Simulation summary

Compound; Symmetry; Case; Method; Remark; Result
bare ruthenium(0001); -; "reaction PhSH → SPh* + H* (by S-H scission; PhSH = benzenethiol), 1.01 nm² of surface per supercell"; RPBE//r²SCAN+rVV10; "r2SCAN+rVV10 missed its lab check on barriers; the saddle may be that of another motion"; "activation barrier (from the adsorbed state) 0.05 eV; transition-state energy (relative to the separated reactants) -0.82 eV"
InGaZnO₄ in the amorphous phase; -; "Ga atom (bonded to 4 O; 3.61 Å from the defect) at interstitial H (charge -1; as H on metal; nearest metals Zn at 1.6 Å, Zn at 1.7 Å, Zn at 3.0 Å, Ga at 3.1 Å and Zn at 3.2 Å)"; DFT-r2SCAN; "such values missed their lab check; a learned potential made the glass; usually not the lowest form at this charge"; "quadrupole coupling C_Q of ⁷¹Ga -15.3 MHz; field-gradient asymmetry η 0.30"
the reaction SiH4* → SiH3* + H* on Si-terminated C54-TiSi2(111) precovered with 8.8 Si per nm²; -; 1.36 nm² cell; RPBE//rev-vdW-DF2; the reactant is unbound in this method, so this means little; activation barrier from the adsorbed reactant 0.98 eV
gas-phase atomization of BiI to Bi + I; -; -; r²SCAN-D4//ωB97X-D3(BJ); not checked against measurements; bond dissociation energy at 0 K 2.20 eV
CO on Al/Co-terminated CoAl(110); -; -; RPBE//rev-vdW-DF2; the same calculation in rev-vdW-DF2 missed its lab check on binding energies; "harmonic free energy of adsorption at 10 Pa (200 °C) -0.73 eV; harmonic free energy of adsorption at 10 Pa (300 °C) -0.50 eV; harmonic free energy of adsorption at 10 Pa (400 °C) -0.27 eV"
amorphous In-Ga-Zn oxide (In:Ga:Zn = 2:1:2); -; "Zn atom (neighbours O at 1.90, 2.03 and 2.06 Å; nearest metal Zn at 2.61 Å; 2.2 Å from the defect) at an O vacancy (charge +1; the missing O was bonded to 1 In, 1 Ga and 1 Zn; nearest metals In at 2.1 Å, Zn at 2.2 Å, Ga at 2.5 Å, Zn at 3.4 Å and Zn at 3.5 Å)"; DFT-r2SCAN; "a learned potential made the glass; it may ionize in a larger cell; this form is never the stable one in HSE06"; "net s spin on the atom (in its PAW sphere) 0.033 electrons; net p spin on the atom (in its PAW sphere) 0.032 electrons; net d spin on the atom (in its PAW sphere) 0.009 electrons"
a-HfO₂ with a surface OH coverage of 6.7 per nm²; -; reaction PH3 → PH2* + H*, 1.19 nm² of surface per supercell; ωB97M-V//r²SCAN+rVV10; "not checked against measurements; one patch of a glass that a learned potential made; other bonds change too"; reaction energy (from the separated reactants to the adsorbed products) 1.19 eV
bare copper(111); -; reaction aniline → NHPh* + H* (by N-H scission), 0.88 nm² of surface per supercell; rev-vdW-DF2//r²SCAN+rVV10; not checked against measurements; reaction energy (from the separated reactants to the adsorbed products, with the surface annealed) -0.26 eV
Pca2_1 ZrO₂ (011) slab in vacuum (8 cation layers); -; polar axis [001], clean surfaces, cell relaxed in plane, unrelaxed areas, surfaces named by the polarization before relaxation; r²SCAN+rVV10; "this method missed its lab check; the film left that phase as it relaxed, and what it became depends on the search"; "change from the bulk in the spacing between cation layers 1 and 2 (counted from the polarization's positive face) -39.0 %; change from the bulk in the spacing between cation layers 2 and 3 (counted from the polarization's positive face) 45.6 %; change from the bulk in the spacing between cation layers 3 and 4 (counted from the polarization's positive face) -31.7 %; change from the bulk in the spacing between cation layers 4 and 5 (counted from the polarization's positive face) 41.5 %; change from the bulk in the spacing between cation layers 5 and 6 (counted from the polarization's positive face) -31.6 %; change from the bulk in the spacing between cation layers 6 and 7 (counted from the polarization's positive face) 45.6 %"
Si(100)-(2×1), with one Cl on each dimer atom; -; "etch step Cl2(g) → Cl (held as an anion, near the surface but with no covalent bond to it) + Cl (on the site's own Si and its neighbour Si), with the surface's Si-Si (the named bond) parted (the first reaction of Cl2 near the Si-Si dimer bond of (*Ge)(*Si)(*SiCl)SiCl; Ge in place of one of the site's Si neighbours), 1.18 nm² cell"; transition-state theory on rev-vdW-DF2//r²SCAN+rVV10; "r2SCAN+rVV10 missed its lab check on barriers; another bond may react more easily"; "log10 of the rate of crossing the barrier in s⁻¹ (from the gas at 1 Torr, per free site, 25 °C) -4.8; log10 of the rate of crossing the barrier in s⁻¹ (from the gas at 1 Torr, per free site, 250 °C) -1.7; log10 of the rate of crossing the barrier in s⁻¹ (from the gas at 1 Torr, per free site, 600 °C) 0.1; log10 of the rate constant of crossing the barrier in s⁻¹ (from the adsorbed state, 25 °C) 2.4; log10 of the rate constant of crossing the barrier in s⁻¹ (from the adsorbed state, 250 °C) 6.3"
substitutional Cu at the Ni site 0.2 Å below the Al/Ni-terminated NiAl(110) surface; -; -; rev-vdW-DF2; -; "height of Cu above the clean surface's top atoms -0.03 Å; displacement of Cu from the lattice site 0.17 Å; distance from Cu to the nearest Al 2.54 Å; distance from Cu to the nearest Ni 2.86 Å; Bader charge of Cu -1.02 e; largest displacement of a host atom 0.06 Å"
gaseous MoCp2(NH2)2⁻; -; doublet, anion of: diamidobis(cyclopentadienyl)molybdenum; ωB97X-D3(BJ); a ground state's spin is unsure; "shortest Mo-C distance (center to ligand) 2.252 Å; longest Mo-C distance (center to ligand) 2.891 Å; Mo-N distance (center to ligand) 2.082 Å; Cp-Mo-Cp angle 119 degrees; smallest Cp-Mo-N angle 111 degrees; largest Cp-Mo-N angle 116 degrees"
OH-terminated amorphous SiO₂ (4.1 OH nm⁻²); -; "band of the skeletal bend at Si bonded to C and three O (the higher in wavenumber of 2 such; one mode per cell) at the reacting site after the step O-H* + SiPh(OMe)3 → O-SiPh(OMe)2* + MeOH, computational cell 1.5 nm² in area"; rev-vdW-DF2; "such values missed their lab check in r2SCAN+rVV10; one small patch, and a learned potential made the glass; the product may have lower forms; less sure, as it couples to atoms that were held"; harmonic wavenumber 746 cm-1
In-Zn-O in the amorphous phase (In:Zn at. ratio 1:3); -; O atom (neighbours Zn at 1.94 Å (which has 4 O), Zn at 1.96 Å (4 O), Zn at 1.99 Å (5 O), Zn at 2.32 Å (5 O)), quenched structure 4, no defects, broadening of 1 eV, energy axis shifted so the ZnO peak matches experiment; r²SCAN with half a core hole; "not checked against measurements; a learned potential made the glass"; "peak cross-section of the O K-edge absorption (1st of 2 peaks) 1.20 Mb; peak cross-section of the O K-edge absorption (2nd of 2 peaks) 0.80 Mb"
Ga-Zn-O in the amorphous phase (Ga:Zn at. ratio 1:1); -; "O atom (bonded to 1 Ga and 2 Zn; 3.76 Å from the defect) at an O vacancy (charge 0; the missing O was bonded to 1 Ga and 2 Zn; nearest metals Ga at 1.4 Å, Zn at 1.6 Å, Zn at 2.2 Å, Ga at 3.1 Å and Ga at 3.5 Å)"; DFT-r2SCAN; "such values missed their lab check; a learned potential made the glass"; "quadrupole coupling C_Q of ¹⁷O 4.59 MHz; field-gradient asymmetry η 0.44"
anatase TiO₂ (101) (bulk I41/amd, free-standing slab, 4 cation layers); -; pristine surfaces, ε_biaxial = +2%; r²SCAN+rVV10; not checked against measurements; "mean cation Bader charge in cation layer 1 (counted from the surface, mean of both faces) 2.31 e; mean cation Bader charge in cation layer 2 (counted from the surface, mean of both faces) 2.36 e"
cubic Y2O3; Ia-3; Si on Y's site, charge +1, on the Y site with 6 O at 2.25 to 2.33 Å, atom: O with 1 Si at 1.69 Å and 3 Y at 2.44 to 2.50 Å, 1.7 Å from the defect; HSE06 ΔSCF on r²SCAN geometries; such values missed their lab check; core-level O 1s binding-energy shift (relative to the perfect crystal) 1.45 eV
amorphous Al2O3 with 7.2 F per nm²; -; reaction Al(acac)* + 2 F* → Al vacancy + AlF2(acac)(g) at a top Al atom (originally bonded to 2 O and 2 F), 1.11 nm² cell; HSE06-D3(BJ)//r²SCAN+rVV10; "not checked against measurements; one patch of a glass that a learned potential made; the surface is metastable, as it has a lower form"; desorption energy of the etch product 2.78 eV
a-In–Ga–Zn–O with cation ratio In:Ga:Zn = 1:3:2; -; "Zn atom (neighbours O at 1.89, 1.90, 1.97 and 2.08 Å; nearest metal Ga at 2.80 Å; 2.67 Å from the defect) at interstitial H (charge 0; as H on metal; nearest metals Zn at 1.9 Å, Zn at 2.5 Å, Ga at 2.5 Å, Zn at 2.7 Å and Ga at 3.0 Å)"; HSE06 on r²SCAN geometries; "a learned potential made the glass; the structure isn't a minimum in HSE06; the isotropic part lacks core polarization; this form is never the stable one in HSE06"; "isotropic ⁶⁷Zn hyperfine coupling -6.2 MHz; principal ⁶⁷Zn hyperfine value (smallest in size) -5.7 MHz; principal ⁶⁷Zn hyperfine value (middle in size) -6.0 MHz; principal ⁶⁷Zn hyperfine value (largest in size) -6.9 MHz"
gas-phase dissociation Rh(allyl)(CO) → Rh(allyl) + CO; -; -; r²SCAN-D4//ωB97X-D3(BJ); not checked against measurements; bond dissociation energy at 0 K 2.34 eV
wet-etch step in which liquid water breaks the Si-C bond of Si(OH)F₂-CH₂SiH₃ (cluster model for SiC or SiCO); -; neat H₂O, 3 added explicit H₂O, associative route other than the lowest-lying one located; ωB97M-V/SMD//B3LYP-D4; this method missed its lab check; Gibbs energy barrier at 25 °C (largest rise from the reactants or any minimum reached first) 162.4 kJ/mol
the gas-phase reaction TiCp(NMe2)3 → TiCpH(NMe2)2 + MeN=CH2; -; -; r²SCAN-D4//PBE0-D3(BJ); not checked against measurements; reaction enthalpy at 298 K 178.5 kJ/mol
reaction of MoBr₄ with HI to form MoBr₃I and HBr in the gas phase; -; -; r²SCAN-D4//ωB97X-D3(BJ); the same calculation in ωB97M-V missed its lab check on activation energies; activation enthalpy at 298 K (from separated reactants, triplet path) 51.9 kJ/mol
a vacancy of Sb beside a vacancy of Sb in free-standing monolayer antimonene (buckled honeycomb); -; -; DFT-HSE06; such sites, shapes and spins missed their lab check; "net spin moment (charge 0) 0.0 μB; net spin moment (charge -1) 1 μB"